Calculated properties

formula & space group & case & theory & remark & result \\
\hline
RhCu$_{2}$In & P4/mmm & uniaxial [001] strain of +2.4% & SevenNet-l3i5 (machine-learned potential) & - & frequency of the lowest Γ-point optical mode (negative values denote imaginary frequencies) 102.0 1/cm \\
KCdSbBrCl$_{5}$ & P1 & - & SCAN+rVV10 & doubtful: it includes the strain energy of another functional's geometry & mixing energy relative to KCdSbCl$_{6}$ and KCdSbBr$_{6}$ in the P312 structure -0.267 meV/atom \\
In2Al3As3P2 & R3m & +0.5% biaxial strain in the (0001) plane & DFT-PBEsol & - & mean atomic volume 24.0 Å³ per atom \\
AuInSn & P4$_{2}$/mmc & - & DFT-PBEsol & - & compression modulus 74 GPa \\